{"compound": "rammelsbergite (NiAs2)", "space_group": "Pnnm", "system": "-1.6% biaxial strain in the (001) plane", "method": "PET-MAD-S 1.6 (machine-learned potential)", "ΔE vs. the undeformed cell [meV atom⁻¹]": 5.632, "direction-averaged in-plane stress σ_ip (positive for tension) [GPa]": -3.545}
{"compound": "rhombohedral Li4AgF5", "space_group": "No. 166", "system": "(0001)-plane biaxial strain: +3%, cell clamped out of plane", "method": "DFT-LDA", "ΔE vs. the undeformed cell [meV atom⁻¹]": 9.089, "direction-averaged in-plane stress σ_ip (positive for tension) [GPa]": 5.219}
{"compound": "Sc2Ge2Te5", "space_group": "P-3m1", "system": "-0.8% biaxial strain in the (10-10) plane", "method": "DFT-LDA", "ΔE vs. the undeformed cell [meV atom⁻¹]": 0.956, "direction-averaged in-plane stress σ_ip (positive for tension) [GPa]": -0.717}
{"compound": "CuPt-ordered In0.5Ga0.5Sb", "system": "-1.6% (0001) biaxial strain", "method": "GGA-PBE", "ΔE vs. the undeformed cell [meV atom⁻¹]": 5.518, "direction-averaged in-plane stress σ_ip (positive for tension) [GPa]": -1.525}